According to PBEsol ΔSCF on r2SCAN+rVV10 geometries, a surface Zn atom (bonded to 4 O; 1.2 Å below the adsorbate-free surface's top heavy atom; one of 2 alike) beside the adsorbed product of the step O-H* + In(acac)3 → O-In(acac)2* + Hacac on hydroxylated wurtzite ZnO(0001), with 5.6 bridging OH per nm² (coverage 0.92 per nm²) (remark: its lab check passed, but had no case like this; the slab has an unscreened polarization field; the slab's own field lowers the top's lines by roughly 0.2 eV against the substrate's; the product may have lower forms) has a Zn 2p3/2 BE shift from the substrate signal of 0.21 eV.